DFT results

junction between SrGeO3 and Na0.5Ag0.5TaO3, strained to SrGeO3 (001); a dielectric-dependent hybrid+SOC; valence band offset E_v(SrGeO3) − E_v(Na0.5Ag0.5TaO3) -0.703 eV; theoretical band gap of SrGeO3 2.57 eV; theoretical band gap of Na0.5Ag0.5TaO3 3.15 eV
Al0.625Ga0.375N/Al0.5Ga0.5N on GaN(0001); HSE06+SOC (remark: this method failed a lab check: barrier for holes); valence band offset E_v(Al0.625Ga0.375N) − E_v(Al0.5Ga0.5N) -0.0195 eV
junction between β-AlIn0.5Ga0.5O3 and β-Ga2O3, strained to β-Ga2O3 (001); a dielectric-dependent hybrid+SOC (remark: this method failed a lab check: barrier for holes); valence band offset E_v(β-AlIn0.5Ga0.5O3) − E_v(β-Ga2O3) 0.0650 eV
junction between β-(Al0.375Ga0.625)2O3 and β-Ga2O3, strained to β-Al1.25In0.5Ga0.25O3 (001); a dielectric-dependent hybrid+SOC (remark: this method failed a lab check: barrier for holes); valence band offset E_v(β-(Al0.375Ga0.625)2O3) − E_v(β-Ga2O3) -0.0208 eV
junction between GeSn (Sn fraction 0.125) and GeSn (Sn fraction 0.09375), strained to Ge0.96875Sn0.03125 (001); HSE06+SOC; valence band offset E_v(Ge0.875Sn0.125) − E_v(Ge0.90625Sn0.09375) 0.0525 eV; theoretical band gap of Ge0.90625Sn0.09375 0.431 eV
junction between AlGaN (Al fraction 0.25) and AlN, strained to AlN (0001); HSE06+SOC (remark: this method failed a lab check: barrier for holes); valence band offset E_v(Al0.25Ga0.75N) − E_v(AlN) 0.642 eV
AlN/Al0.875Ga0.125N on AlN(0001); HSE06+SOC (remark: this method failed a lab check: barrier for holes); valence band offset E_v(AlN) − E_v(Al0.875Ga0.125N) -0.0518 eV
junction between β-(In0.125Ga0.875)2O3 and β-AlGaO3, strained to β-Ga2O3 (−201); a dielectric-dependent hybrid+SOC (remark: this method failed a lab check: barrier for holes); valence band offset E_v(β-(In0.125Ga0.875)2O3) − E_v(β-AlGaO3) 0.298 eV
junction between Ge and GaAs0.375P0.375Sb0.25, strained to GaAs (110); HSE06+SOC; valence band offset E_v(Ge) − E_v(GaAs0.375P0.375Sb0.25) 0.378 eV; theoretical band gap of Ge 0.711 eV; theoretical band gap of GaAs0.375P0.375Sb0.25 1.33 eV
junction between β-Al1.5In0.25Ga0.25O3 and β-AlGaO3, strained to β-AlGaO3 (010); a dielectric-dependent hybrid+SOC (remark: this method failed a lab check: barrier for holes); valence band offset E_v(β-Al1.5In0.25Ga0.25O3) − E_v(β-AlGaO3) -0.164 eV
junction between SrTi0.5Ge0.5O3 and K0.5Na0.5NbO3, strained to SrTiO3 (001); a dielectric-dependent hybrid+SOC; valence band offset E_v(SrTi0.5Ge0.5O3) − E_v(K0.5Na0.5NbO3) 0.139 eV; theoretical band gap of SrTi0.5Ge0.5O3 4.63 eV; theoretical band gap of K0.5Na0.5NbO3 3.11 eV
junction between InAlN (In fraction 0.3125) and InAlN (In fraction 0.125), strained to In0.3125Al0.6875N (0001); HSE06+SOC (remark: this method failed a lab check: barrier for holes); valence band offset E_v(In0.3125Al0.6875N) − E_v(In0.125Al0.875N) 0.337 eV
junction between In0.125Ga0.875As0.4375P0.5625 and Ge, strained to Ge (110); HSE06+SOC; valence band offset E_v(In0.125Ga0.875As0.4375P0.5625) − E_v(Ge) -0.767 eV; theoretical band gap of In0.125Ga0.875As0.4375P0.5625 1.62 eV; theoretical band gap of Ge 0.716 eV
GaAs0.625P0.1875Sb0.1875/Ge0.875Sn0.125 on GaAs(110); HSE06+SOC; valence band offset E_v(GaAs0.625P0.1875Sb0.1875) − E_v(Ge0.875Sn0.125) -0.650 eV; theoretical band gap of GaAs0.625P0.1875Sb0.1875 1.22 eV; theoretical band gap of Ge0.875Sn0.125 0.268 eV
junction between GaN and AlN, strained to Al0.1875Ga0.8125N (0001); HSE06+SOC (remark: this method failed a lab check: barrier for holes); valence band offset E_v(GaN) − E_v(AlN) 0.567 eV [experiment: the interface of GaN with AlN (wurtzite): valence band offset = 0.57 eV (in size, film, AlN grown on GaN, strained)]
junction between GaN and AlGaN (Al fraction 0.5), strained to AlN (0001); HSE06+SOC (remark: this method failed a lab check: barrier for holes); valence band offset E_v(GaN) − E_v(Al0.5Ga0.5N) 0.445 eV